* In₃GaS₄Te₂ in Cm, no. 8, pressure: 4.5 GPa: PET-OMat-S (machine-learned potential) volume per atom 26 Å^3/atom
* Sc₃Cu₄ in I4/mmm, no. 139, under biaxial strain of +0.8% in the (001) plane: r2SCAN+rVV10 magnetic moment 0.1 μ_B/atom
* Y₆TaO₁₂ in R3̄, no. 148: vdW-DF-C09 D(E) averaged from about 0.4 eV below to about 0.4 eV above EF 0.534 states/eV per atom
* Ta2NbMo3 in R-3m, on the lattice of Hf2NbMo3: HSE06 C33 296.1 GPa, C44 63.13 GPa, Poisson's ratio (Voigt–Reuss–Hill average) 0.329, polycrystalline longitudinal sound velocity 5.025 km/s, transverse wave speed cT in a polycrystalline solid 2.536 km/s, Debye temperature from elastic constants 321.6 K
* Mn₃Co₂PtNi₂ in Fmm2, no. 42: PBEsol (remark: doubtful) longest Pt–neighbour distance in the first coordination sphere 2.565 Å
* Rh2CoAl3 in P4/mmm: LDA (VWN) magnetic moment 0.0 μ_B/atom
* Ga₄AlP₅ in I4̄m2, no. 119, pressure: 4.5 GPa: HSE06 strong optical absorption onset E_onset at 10 μm⁻¹ 3.756 eV, reflectance at 589 nm 26.18 %, n(589 nm) 3.095, k (589 nm) 0.000, k (193 nm) 3.097
* hcp nickel, +1.5% shear deformation between [0001] and [11̄00]: LAK magnetic moment 0.7 μ_B/atom; vs lab value: unstrained Ni (Fm-3m): saturation moment per atom 0.616 μB (near 0 K)